Calculated properties

r²SCAN predicts that CaSe$_2$O$_5$ (space group Pbcn, #60) has a ΔE$_{hull}$ of 13 meV atom⁻¹, a cohesive energy of 4.23 eV/atom and a density of 3.53 g/cm³.

r²SCAN gives KBi3O4Br2 (space group Amm2) a modulus of elasticity in shear of 23.4 GPa, a Young modulus of 59.4 GPa, a transverse contraction ratio of 0.27, a density of 7.09 g/cm³, a bulk modulus of elasticity of 38.3 GPa and a Ranganathan–Ostoja-Starzewski anisotropy index of 1.3.

r²SCAN gives Heusler Ni$_2$ZrAl an unscreened Drude plasma energy of 4.53 eV, a lowest-energy plasmon of 15.81 eV, a solar absorptance at zero transmittance of 47 %, a light transmittance τ$_v$ of a 10 nm layer of 28 % and an average imaginary part of the interband relative permittivity (800–2500 nm) of 26.

r²SCAN+U predicts that green phase BaTm$_2$CuO$_5$ has an average QTAIM atomic volume of Ba of 22.1 Å³, an average QTAIM atomic volume of Tm of 11.8 Å³, an average QTAIM atomic volume of Cu of 9.5 Å³ and an average QTAIM atomic volume of O of 12.6 Å³.

r²SCAN gives Sr$_2$Ir$_2$Zn (space group Immm, #71) a first-neighbor distance r(Ir–Ir) of 2.56 Å, a d$_{NN}$(Ir–Zn) of 2.61 Å and a d$_{NN}$(Sr–Ir) of 3.17 Å.

r²SCAN predicts that AuIn$_8$Sn$_2$ (space group C2/m, #12) (remark: metallic, and in good metals electrons carry most of the heat) has a K/G of 4.69, a longitudinal wave speed c$_L$ of 2.69 km s⁻¹, a shear-wave speed c$_s$ of 1.09 km s⁻¹, a mean sound velocity v$_m$ of 1.24 km s⁻¹, a Debye temperature of 124 K and a κ$_L$,min of 0.31 W/(m K).

HSE06 gives NaCuMgSe$_2$ (space group P2/c, #13) a computed bandgap energy of 3.11 eV.

r²SCAN predicts that Ca$_5$Si$_4$ (space group C2/m, #12) has a Ca 3d PDOS at E$_F$ (states/eV/Ca atom) of 0.36 and a Si 3p PDOS at E$_F$ (states/eV/Si atom) of 0.17.

r²SCAN predicts that ZrTaNbIr (space group F-43m, #216) has a number of electrons in occupied 4d states per Zr atom of 3.1, an E$_F$-referenced center of mass of the occupied Zr 4d partial DOS of -2.30 eV, a number of electrons in occupied 5d states per Ta atom of 3.9, an E$_F$-referenced center of mass of the occupied Ta 5d partial DOS of -2.21 eV, a number of electrons in occupied 4d states per Nb atom of 4.5 and an E$_F$-referenced center of mass of the occupied Nb 4d partial DOS of -1.55 eV.

r²SCAN gives Nd2Cu2O5 (space group Pbam) a mean Cu spin moment together with the spin it induces in its surroundings of 0.70 Bohr magnetons.

r²SCAN predicts that Cu$_2$ZrSi (space group Cmcm, #63) has an incompressibility of 154 GPa.

r²SCAN+U+rVV10 gives Tl$_3$MnIn$_3$Cl$_8$ (space group R-3m, #166) a d$_{NN}$(Mn–Cl) of 2.57 Å, a d$_{NN}$(In–Cl) of 3.12 Å and a d$_{NN}$(Tl–Cl) of 3.14 Å.

r²SCAN predicts that La$_6$O$_5$N (space group C2/m, #12) has an average Bader charge of La of 1.55 e, an average Bader charge of O of -1.48 e and an average Bader charge of N of -1.89 e.

r²SCAN predicts that Sr9H14O2 (space group P-3) has a ΔE$_{hull}$ of 45 meV atom⁻¹, a cohesive energy of 3.17 eV/atom and a density of 3.01 g/cm³.

r²SCAN predicts that Y$_5$Ru$_4$Pt (space group P4/mmm, #123) has an average QTAIM atomic volume of Y of 14.3 Å³, an average QTAIM atomic volume of Ru of 25.0 Å³ and an average QTAIM atomic volume of Pt of 26.4 Å³.

r²SCAN predicts that the 119Sn Mössbauer spectrum of Y$_4$Ga$_2$Sn$_5$ (space group P2/m, #10) has a mean isomer shift δ with respect to CaSnO$_3$ or SnO$_2$ of 2.03 mm/s.